(011) orthorhombic platinum silicide surface (Pnma) by DFT (LDA) → surface energy 1.44 J/m²
Th5Ge4As (I4/m) by r2SCAN+rVV10 → elongation of the equilibrium shape 1, flatness of the equilibrium shape 1, mean surface energy of the equilibrium shape 1.103 J/m², formation energy of a 5 nm particle -0.777 eV per atom, sphericity of the equilibrium shape 0.81
(100) Dy2Au3Ga5 surface (Cmc2_1) by DFT-r2SCAN → surface energy 1.20 J/m²
Na2Sn2Se3 (P2_1/c) by DFT-r2SCAN → density 4.31 g/cm³, energy above competing phases 59 meV/atom, cohesive energy 3.09 eV/atom
Ho2NiSi3 (P6/mmm) by DFT-r2SCAN → bulk modulus 115 GPa
(110) TaMo2 surface (I4/mmm) by r2SCAN+rVV10 → work function 4.69 eV
(010) Ca2Ga2O5 surface (Ima2) by DFT-r2SCAN → ionization potential 6.23 eV
Ca2MgO3 (P-3m1), start: r²SCAN by GW (G0W0@r2SCAN) → theoretical band gap 6.94 eV
Cu2HgS3 (Imm2) by DFT-r2SCAN → net moment 0.00 μB per atom
Os3PtAl4 (P4/mmm) by DFT-r2SCAN → energy of formation -0.63 eV per atom
(0001) Ti3V2Si3 surface (P6_3/mcm) by DFT-r2SCAN → work function 3.68 eV
ScAu2In (Fm-3m), (110) surface by r2SCAN+rVV10 → surface energy 1.31 J/m²